r2SCAN+rVV10 predicts that AgRb<sub>2</sub>SbCl<sub>6</sub> in Fm-3m, #225 has a ¹²¹Sb Mössbauer quadrupole coupling of 0.00 mm/s.
r2SCAN+rVV10 gives NaRb<sub>2</sub>SbCl<sub>6</sub> in I4/m, #87 a ¹²¹Sb Mössbauer quadrupole coupling of 0.61 mm/s.